formula, case, theory, remark, result
gaseous GaCl2(PH3)⁻, "singlet, in loosely held pieces, anion of: dichloro(phosphine)gallium", ωB97X-D3(BJ), -, shortest Ga-Cl distance 2.382 Å; Ga-P distance 3.275 Å
gaseous GaCl3(PH3)⁺, "doublet, in loosely held pieces, cation of: trichloro(phosphine)gallium", ωB97X-D3(BJ), DFT may falsely share the charge between the ion's pieces, shortest Ga-Cl distance 2.065 Å; Ga-P distance 3.631 Å
gaseous GaCl3(thf)⁻, "doublet, in loosely held pieces, anion of: trichloro(tetrahydrofuran)gallium", ωB97X-D3(BJ), -, shortest Ga-Cl distance 2.250 Å; Ga-O distance 5.519 Å